First-principles data

isolated Rh adatom on Os(0001) at an A step (square microfacet) by transition-state theory on PBEsol with r²SCAN+rVV10's prefactor (remark: the same calculation in r2SCAN+rVV10 missed its lab check on barriers; the prefactor is assumed, and may be tenfold off) => rate per path of descending the step by exchange (25 °C) 2.5e-10 s⁻¹, rate per path of descending the step by exchange (100 °C) 7.3e-06 s⁻¹, rate per path of descending the step by exchange (250 °C) 0.88 s⁻¹, rate per path of descending the step by exchange (400 °C) 580 s⁻¹
one adsorbed Al atom at an A-type step (square microfacet) of Al(111) with an alternating Al–Sb step edge by transition-state theory on PBEsol with r²SCAN+rVV10's prefactor (remark: the same calculation in r2SCAN+rVV10 missed its lab check on barriers; the adatom is metastable, as it's lower once it enters or rearranges the surface; the added element's arrangement is assumed; the prefactor is assumed, and may be tenfold off; only a scale, as the barrier is under 3 kT) => rate per path of descending the step by exchange (25 °C) 8e+11 s⁻¹, rate per path of descending the step by exchange (100 °C) 1.1e+12 s⁻¹, rate per path of descending the step by exchange (250 °C) 1.5e+12 s⁻¹, rate per path of descending the step by exchange (400 °C) 1.8e+12 s⁻¹
individual Zn adatom at the Hf(0001) B-step with triangular microfacets by transition-state theory on RPBE with PBEsol's prefactor (remark: the same calculation in r2SCAN+rVV10 missed its lab check on barriers; the prefactor is assumed, and may be tenfold off) => rate per path of descending the step by exchange (25 °C) 0.80 s⁻¹, rate per path of descending the step by exchange (100 °C) 260 s⁻¹, rate per path of descending the step by exchange (250 °C) 180000 s⁻¹, rate per path of descending the step by exchange (400 °C) 7.1e+06 s⁻¹
single Co adatom at a close-packed step on vicinal Nb(110) by transition-state theory on PBEsol (remark: the same calculation in r2SCAN+rVV10 missed its lab check on barriers; functionals disagree on its spin; the prefactor is assumed, and may be tenfold off) => rate per path of descending the step by exchange (25 °C) 1.3e+07 s⁻¹, rate per path of descending the step by exchange (100 °C) 1.4e+08 s⁻¹, rate per path of descending the step by exchange (250 °C) 2.2e+09 s⁻¹, rate per path of descending the step by exchange (400 °C) 1e+10 s⁻¹
single Bi adatom at a close-packed step on vicinal Rh(100) by transition-state theory on RPBE with PBEsol's prefactor (remark: the same calculation in r2SCAN+rVV10 missed its lab check on barriers; the prefactor is assumed, and may be tenfold off) => rate per path of descending the step by exchange (25 °C) 9.4e-12 s⁻¹, rate per path of descending the step by exchange (100 °C) 4.5e-07 s⁻¹, rate per path of descending the step by exchange (250 °C) 0.098 s⁻¹, rate per path of descending the step by exchange (400 °C) 89 s⁻¹
isolated Mg adatom on Ti(0001) at an A step (square microfacet) by transition-state theory on RPBE with PBEsol's prefactor (remark: the same calculation in r2SCAN+rVV10 missed its lab check on barriers; the prefactor is assumed, and may be tenfold off) => rate per path of descending the step by exchange (25 °C) 0.0045 s⁻¹, rate per path of descending the step by exchange (100 °C) 4.4 s⁻¹, rate per path of descending the step by exchange (250 °C) 11000 s⁻¹, rate per path of descending the step by exchange (400 °C) 860000 s⁻¹
individual Ta adatom at the Ir(111) B-step with triangular microfacets by transition-state theory on r²SCAN+rVV10 (remark: this method missed its lab check on barriers; the program warned about an electronic state; the prefactor is assumed, and may be tenfold off) => rate per path of descending the step by exchange (25 °C) 320000 s⁻¹, rate per path of descending the step by exchange (100 °C) 7.9e+06 s⁻¹, rate per path of descending the step by exchange (250 °C) 3e+08 s⁻¹, rate per path of descending the step by exchange (400 °C) 2.2e+09 s⁻¹